With DFT-PBEsol, we obtain for cubic MgTlInZnF6 (F-43m) a ΔH_mix relative to MgTl2ZnF6 (Fm-3m) and MgIn2ZnF6 (Fm-3m) of -0.157 meV atom⁻¹.